Simulation summary

TiS3 (space group P21/m), substitutional rhodium impurity at the sulfur site (site 2 of 3), 1 in 24; mBEEF (remark: doubtful: it includes the strain energy of another functional's geometry); substitution energy 1.71 eV
Rh4Co6NiRu (space group P-1); SevenNet-l3i5 (machine-learned potential); atomic volume 12.4 A^3/atom
K2Mg2AsBi (space group P4mm), substitutional copper impurity at the magnesium site, 1 in 8; LDA+U (remark: doubtful); net spin magnetization integrated over the cell 0.002 Bohr magnetons; maximum spin magnetic moment on a single atom 0.000 Bohr magnetons
BaSr2Bi2 (space group P-3m1); QSGW; computed band-gap energy 1.14 eV
Au3Ag2In3 (space group C2/m), substitutional lead impurity at the indium site (next to 4 Ag and 6 Au), 1 in 9; r2SCAN; density of states within about 0.4 eV of the Fermi energy 0.292 states/eV per atom
double perovskite Ca3ReO6, substitutional niobium impurity at the rhenium site, 1 in 4; HSE06 (remark: doubtful: the cell isn't fully relaxed); density of states within about 0.4 eV of the Fermi energy 0.062 states/eV per atom; spin polarization ratio near the Fermi energy 99.37 %; net spin magnetization integrated over the cell 2 Bohr magnetons; maximum spin magnetic moment on a single atom 0.525 Bohr magnetons
NaLi3O4 (space group Cm); PBEsol+D3; computed band-gap energy 2.18 eV
InGa2P3 (space group R3), neutral indium-on-gallium antisite (site 1 of 2), 24-atom cell; HSE06; computed maximum gap around the Fermi energy 1.694 eV; computed E_LUMO − E_HOMO 1.694 eV
Mg2Pd3Zn4 (space group C2/m); PET-OMat-S (machine-learned potential); G_VRH 33.65 GPa; Young's modulus (Voigt–Reuss–Hill average) 90.37 GPa; Poisson's ratio (Hill) 0.343; isotropic aggregate V_P 4.310 km s⁻¹; shear sound speed (polycrystalline) 2.108 km s⁻¹; Debye temperature from elastic constants 283.7 K
Hf2TaAu (space group P4/mmm); SG4; computed band-gap energy 0.00 eV
Hf2N (space group Pnnm); PBEsol; E_f -1.39 eV atom⁻¹
InGa6AlP8 (space group P1); HSE06; computed maximum gap around the Fermi energy 1.316 eV; computed E_LUMO − E_HOMO 1.316 eV
La6NiSn2 (space group Fm-3m), substitutional zinc impurity at the nickel site, 1 in 4; rev-vdW-DF2; density of states within about 0.4 eV of the Fermi energy 0.991 states/eV per atom
Ge2STe (space group Pmc21), sheet, 1 layer; LDA; ionisation energy 4.73 eV
WRuNiSi3 (space group R3m); MACE-MPA-0 (machine-learned potential); bulk modulus K 161 GPa
Rb2NiBr4Cl2 (space group I4/mmm), (101) surface, 11.6 Å film; r2SCAN; average nearest-neighbor distance 2.576 Å; height difference between the highest and lowest nuclei in the film 8.749 Å; shortest interatomic contact 2.226 Å
α-MoTe2, substitutional lutetium impurity at the molybdenum site, 1 in 8; r²SCAN+rVV10; substitution energy -0.33 eV
TiNi2Cu (space group Pmmn), (100) facet, 8.3 Å film; PET-OMat-S (machine-learned potential); surface energy 1.94 J/m²
KLiMnCl6 (space group P312), neutral interstitial oxygen atom, 27-atom cell; DSH; computed E_LUMO − E_HOMO 0.000 eV; net spin magnetization integrated over the cell 11 Bohr magnetons; maximum spin magnetic moment on a single atom 3.722 Bohr magnetons
Zr4PtCu (space group P4/mmm), (110) facet, 4.6 Å film; r²SCAN+SOC; density of states within about 0.2 eV of the Fermi energy 1.131 states/eV per atom
K2ThAu2Te4 (space group C2/m), (010) facet, 9.1 Å film; HSEsol; computed minimum direct band gap 1.528 eV
ErSF (space group P4/nmm), (100) surface, 5.6 Å film; PBEsol (remark: not the ground state; doubtful); work function Φ 5.61 eV
AgC6F5 (space group Cmcm), substitutional boron impurity at the carbon site (site 1 of 4), 4.17% B; HSE06+D3; unit-cell edge length a 10.13 Å; b 11.39 Å; c 5.632 Å; ⟨d_NN⟩ (dopant site, 2-fold coordination) 1.537 Å; change in average atomic volume 0.834 %
Mg2AgInSe4 (space group Cm), (010) facet, 8.5 Å film; PBEsol; conduction band minimum below the vacuum level 4.29 eV